distorted bare cubic TaN(100) surface, reaction [C4H12NSi]* + Ta(NMe2)5 → NMe2* + [C4H12NSi]Ta(NMe2)4* (Ta(NMe2)5 = pentakis(dimethylamido)tantalum) at a full inhibitor layer of bis(dimethylamino)dimethylsilane (bound by SiMe2(NMe2)2 → SiC4H12N* + C2H6N*; 1.3 per nm²), 1.54 nm² periodic slab, gas held at 10 Pa by transition-state theory on r2SCAN+rVV10 (remark: not checked against measurements; from a constrained structure, not a true saddle; its electronic state is in doubt; the final products' energy is unknown; the ideal slab's distortion is peculiar to this cell; with estimated vibrations) => base-10 logarithm of the per-site net rate in s⁻¹ at 150 °C, assuming no competing reactions -61.5, base-10 logarithm of the per-site net rate in s⁻¹ at 250 °C, assuming no competing reactions -50.8, base-10 logarithm of the per-site net rate in s⁻¹ at 350 °C, assuming no competing reactions -43.6